Calculated properties

compound	space group	system	functional	remark	result
W4Nb3	No. 8	+1.5% [010]/[001] shear strain	DFT-PBE	doubtful: the differences between the cells may be largely numerical noise or rounding	electronic DOS in a window of about ±0.2 eV centered on the Fermi energy 0.547 states/eV per atom
γ′-Fe4C	No. 221	+3% axial strain in the [111] direction	TPSS	-	electronic DOS in a window of about ±0.2 eV centered on the Fermi energy 1.087 states/eV per atom; near-EF spin polarization -53.10 %; largest on-site spin moment 3.050 Bohr magnetons
CuNiCo	No. 156	-	DFT-PBEsol	-	electronic DOS in a window of about ±0.2 eV centered on the Fermi energy 1.115 states/eV per atom; average band velocity magnitude at EF 2.955 10⁵ m/s; near-EF spin polarization -68.55 %; largest on-site spin moment 1.646 Bohr magnetons
InCu3	No. 221	lattice parameters set to Cu3Ge values	DFT-PBE	-	electronic DOS in a window of about ±0.2 eV centered on the Fermi energy 0.273 states/eV per atom; average band velocity magnitude at EF 12.02 10⁵ m/s; Voigt–Reuss–Hill shear modulus 55.34 GPa; E_Hill 151.1 GPa; C11 220.1 GPa; C12 169.4 GPa
Ge-II	-	-	DFT (LDA)	-	electronic DOS in a window of about ±0.2 eV centered on the Fermi energy 0.382 states/eV per atom; average band velocity magnitude at EF 13.78 10⁵ m/s
HgNiGe4	No. 123	at p = 6 GPa	DFT (LDA)	-	electronic DOS in a window of about ±0.2 eV centered on the Fermi energy 0.522 states/eV per atom
Hf2Ti3C2N3	No. 8	-	DFT-PBEsol	-	electronic DOS in a window of about ±0.2 eV centered on the Fermi energy 0.304 states/eV per atom
Cu3Co	No. 47	-	DFT-PBE	-	electronic DOS in a window of about ±0.2 eV centered on the Fermi energy 0.837 states/eV per atom; average band velocity magnitude at EF 3.072 10⁵ m/s; near-EF spin polarization -62.26 %; largest on-site spin moment 1.491 Bohr magnetons